Compound, Symmetry, Theory, Computed bandgap energy [eV]
Sc2GaS, "P63/mmc, no. 194", v2-sregTM, 0.00